DFT results

With r2SCAN meta-GGA, we obtain for a neutral Re-on-Li antisite (ReLi) in LiCa2ReO6 (C2/m) (40-atom cell) a mean outward shift of the defect site's first shell of neighbours of -0.114 Å and a largest shift of a host atom of 0.187 Å.